r2SCAN meta-GGA predicts that K2Cd(CO3)2 [#166] has a nearest neighbours (C–O) of 1.29 Å, a nearest neighbours (Cd–O) of 2.28 Å and a nearest neighbours (K–O) of 2.79 Å. r2SCAN meta-GGA predicts that Ca2MgZn [#123] has a quadrupole coupling size (Mg) of 1.07 MHz, a highest NQR line (Mg) of 0.322 MHz, a field gradient Vzz (Zn) of -0.06 ×10²¹ V/m², a field gradient's asymmetry (Zn) of 0.00, a quadrupole coupling size (Zn) of 0.190 MHz and a highest NQR line (Zn) of 0.057 MHz.